First-principles data

Q: What does LDA give for Rh$_{2}$IrTi$_{3}$ in P4/mmm (remark: doubtful: it includes the strain energy of another functional's geometry)?
A: The formation energy is -0.77 eV/atom.